Calculated properties

Q: What does DFT (PBEsol) give for an atomically thin sheet of Zr₂Sn₂Se₅S₃?
A: The ΔE_mix vs. isostructural 2D ZrSnS₄ and 2D ZrSnSe₄ is -2.972 meV/atom.

Task: estimate the revPBE result for substitutional Cd on the Al site (Cd_Al) (site 1 of 3) in Ag₂Al₅ [R3̄m, no. 166] (doped with 20% cadmium).
Answer: electronic DOS in a window of about ±0.4 eV centered on the Fermi energy 0.336 states/eV per atom

Q: What does PET-OMat-S (machine-learned potential) give for Pr₂Co₂I [P6₃/mmc, no. 194]?
A: The formation energy from the elements is -0.61 eV atom⁻¹.

Task: estimate the DFT (r2SCAN) result for Ta substituting for Zr in Cs2ZrI6 [Fm-3m] (1 in 4).
Answer: total spin moment ms of the cell 1.002 μ_B and maximum site-projected spin moment 0.732 μ_B

Q: What does DFT (PBEsol) give for Y₂TeO₆ (101̄1) [R3̄, no. 148] (4.9 Å thick film)?
A: The ionization potential (IP) is 5.80 eV.

Q: What does DFT (PBEsol) give for MgCdZn₂Se₃S [Cm, no. 8]?
A: The formation energy from the elements is -0.81 eV atom⁻¹.

Q: What does DFT (r2SCAN) give for CaFe₂P₂ (100) [I4/mmm, no. 139] (7.6 Å thick film) (remark: doubtful)?
A: The magnetic moment is 0.16 μB/atom.

Q: What does HSE06@PBE give for Ga₄AlPAs₄ [Cm, no. 8]?
A: The calculated Eg^dir is 1.814 eV.